Simulation summary

[PBEsol on HSE06 geometries] wurtzite aluminum nitride (space group P6₃mc), O–S defect pair (ON–SN), charge +1, spin 1/2, about C1 symmetry, nucleus: Al with 3 N at 1.88 to 1.91 Å and 1 O at 2.04 Å, 2.69 Å from the atom with the most spin (remark: this charge is never the stable one): aluminum-27 nuclear quadrupole coupling eQV_zz/h = 11.4 MHz, spin-up minus spin-down electron count in the atom's Voronoi cell = 0.154 electrons
[DD-PBE0 on HSE06 geometries] α-alumina (space group R3̄c), Y–Zr defect pair (YAl–ZrAl), charge 0, spin 1/2, about C3 symmetry, nucleus: Al with 6 O at 1.82 to 1.99 Å, 2.91 Å from the atom with the most spin, mean of 3 alike: aluminum-27 nuclear quadrupole coupling eQV_zz/h = 3.68 MHz, spin-up minus spin-down electron count in the atom's Voronoi cell = 0.002 electrons
[HSE] Si2N2O (space group Cmc21), Al on Si's site next to P on Si's site, charge +1, spin 1/2, about C1 symmetry, nucleus: Al with 1 O at 1.74 Å and 3 N at 1.79 to 1.92 Å, part of the defect, 1.92 Å from the atom with the most spin: aluminum-27 nuclear quadrupole coupling eQV_zz/h = 10.8 MHz, EFG asymmetry (Vxx − Vyy)/Vzz = 0.89, spin-up minus spin-down electron count in the atom's Voronoi cell = -0.004 electrons, s-projected spin magnetization within the atom's PAW sphere = -0.003 electrons, site-projected net spin of p character (PAW sphere) = -0.006 electrons, d-projected spin magnetization within the atom's PAW sphere = 0.001 electrons
[HSE] ordered Hf₀.₅Zr₀.₅O₂ (space group Pc), Al–N defect pair (AlHf–NO), polar orthorhombic phase, Hf and Zr in alternate (001) planes, charge -1, spin 1/2, on the O site with 2 Hf and 1 Zr at a mean 2.11 Å, about C1 symmetry, nucleus: Al with 5 O at 1.91 to 2.06 Å and 1 N at 1.97 Å, part of the defect, 1.97 Å from the atom with the most spin (remark: this charge is never the stable one): aluminum-27 nuclear quadrupole coupling eQV_zz/h = -5.94 MHz, EFG asymmetry (Vxx − Vyy)/Vzz = 0.51, spin-up minus spin-down electron count in the atom's Voronoi cell = -0.004 electrons, s-projected spin magnetization within the atom's PAW sphere = -0.004 electrons, site-projected net spin of p character (PAW sphere) = -0.004 electrons, d-projected spin magnetization within the atom's PAW sphere = 0.001 electrons